Calculated properties

Fe6SnGe (space group P4/mmm) | r2SCAN meta-GGA | root-mean-square Fermi velocity 6.10 10⁵ m/s | excess of the majority spin's squared plasma frequency over the minority's 21.9 eV²
orthorhombic ScMoC2 (space group Pmmn) | r2SCAN meta-GGA | root-mean-square Fermi velocity 1.70 10⁵ m/s